* LiTiRhPb [F-43m]: AM05 volume 16.0 Å³ per atom
* GaN, biaxially strained by +2% in the (10-10) plane: r²SCAN lattice constant c 5.298 Å, density 5.914 g/cm³, mean distance to the nearest neighbour 1.956 Å, shortest distance from Ga to its first shell of neighbours 1.956 Å, longest distance from Ga to its first shell of neighbours 1.985 Å, strain normal to the (10-10) plane -1.190 % [measured: GaN (wurtzite, P63mc): a = 3.189, c = 5.186 Å (single crystal, 5e+19 carriers per cm³, 298 K, platelets grown at high pressure, high free-electron concentration, X-ray diffraction); unstrained GaN (hexagonal, P63mc): density = 6.07 g/cm³]
* Zr3C2 [P-3m1]: LDA density of states within about 0.2 eV of the Fermi level 0.478 states/eV per atom
* SrCa2F6 [P-31m], -0.8% biaxial strain in the (0001) plane: r²SCAN lowest optical phonon at the zone centre (negative if imaginary) 68.84 cm⁻¹
* SrAl4O7 [C2/c], biaxially strained by +2% in the (001) plane: rigid-ion Morse (force field) energy relative to the unstrained cell 6.299 meV/atom, mean in-plane stress, positive in tension 3.889 GPa
* Ni3Co [Pm-3m], keeping the Ni3Sn lattice: GGA-PBEsol net magnetic moment 1.00 μB per atom [measured: unstrained Ni3Co (Fm-3m): saturation moment per atom = 0.9 μB (extrapolated to 0 K and infinite field, magnetic induction)]
* SrO3 [Aea2]: SevenNet-0+D3(BJ) (machine-learned potential) shear modulus (Hill average) 15.93 GPa, Young's modulus (Hill average) 44.01 GPa, Poisson's ratio (Hill average) 0.382, longitudinal speed of sound in a polycrystal 4.621 km/s, transverse speed of sound in a polycrystal 2.022 km/s, elastic Debye temperature 279.1 K
* TaNb2MoCo2 [Fmm2]: r²SCAN electron-phonon coupling constant λ 0.513, electrons' mean free path at 300 K 2.509 nm
* Cu4In [I4/m]: LDA (remark: doubtful: it includes the strain energy of another functional's geometry) formation energy 0.02 eV per atom
* HfPd6Zn [P4/mmm], -0.75% biaxial strain in the (001) plane: GGA-PBEsol volume 14.8 Å³ per atom
* BaRuPb2O6 [R-3], on the lattice of CaRuPb2O6: SevenNet-l3i5 (machine-learned potential) (remark: without LO-TO splitting) highest zone-center phonon frequency 676 cm⁻¹
* Ca4Si2Se7S [Pm], biaxially strained by +1.6% in the (100) plane: r²SCAN mean electronic relative permittivity 5.276, long-wavelength refractive index (mean over directions) 2.297
* Cs3PS3 [R3m], -1.5% strain applied along the [1-100] axis: TM volume 32.2 Å³ per atom
* Ag2NaIrH6 [Fm-3m]: r²SCAN formation energy 0.01 eV per atom
* Hf2NiAl3 [R-3m]: MACE-MPA-0 (machine-learned potential) formation energy -0.54 eV per atom
* CdPbF6 [R-3]: SevenNet-l3i5 (machine-learned potential) formation energy -2.09 eV per atom
* Sr2GeTe2F2 [P-4m2]: HSE volume 26.3 Å³ per atom
* Ga3AlP3Sb [R3m]: r²SCAN volume 22.3 Å³ per atom
* CaLaRhCo [Amm2]: MACE-MPA-0 (machine-learned potential) (remark: doubtful: it relaxed to a cell whose proportions differ from the given one's by over 8%) volume 23.7 Å³ per atom
* Zn2HfO4 [Pbam]: PET-MAD-S 1.6 (machine-learned potential) lowest optical phonon at the zone centre (negative if imaginary) 44.92 cm⁻¹, mean lattice thermal conductivity at 300 K 7.423 W/(m K), mean lattice thermal conductivity at 300 K with a single isotope of each element 7.504 W/(m K)
* MgRhF6 [R-3]: PET-OMat-S (machine-learned potential) volume 13.2 Å³ per atom
* CsLiSnBr6 [P312]: MACE-MPA-0+D3(BJ) (machine-learned potential) bulk modulus 11 GPa
* Al4S4TeSe [Imm2]: GW (G₀W₀@r²SCAN) computed band gap 4.25 eV
* Ni2CuGa [I-4m2]: GGA-PBEsol volume 11.3 Å³ per atom
* CaAl2O4 [P21/m], +1.2% strain applied along the [100] axis: GGA-PBEsol lowest optical phonon at the zone centre (negative if imaginary) 146.5 cm⁻¹, mean electronic relative permittivity 3.323, long-wavelength refractive index (mean over directions) 1.823 [measured: unstrained CaAl2O4 (P21/c): refractive index = 1.643 (at 589 nm)]
* VGe [P213]: TM density of states within about 0.2 eV of the Fermi level 0.510 states/eV per atom
* CdAl4Sb4S [R3m]: TASK hole mass (harmonic mean over directions) 0.275 m_e
* HgP2 [P63/mmc], P = 2 GPa: HSE06+D3(BJ) (remark: without LO-TO splitting) highest zone-center phonon frequency 564 cm⁻¹
* TiRuSi [P-62m]: r²SCAN+rVV10 density of states within about 0.2 eV of the Fermi level 0.570 states/eV per atom
* Sr3In2As4 [C2/m]: optB88-vdW (remark: doubtful: it includes the strain energy of another functional's geometry) formation energy -0.85 eV per atom
* LaAgCdSb2 [P3m1], at 2 GPa: HSE lowest optical phonon at the zone centre (negative if imaginary) 47.97 cm⁻¹
* ZnZr3Ti2 [P4/mmm]: GGA-PBEsol (remark: doubtful) resistivity at 300 K 101.7 μΩ cm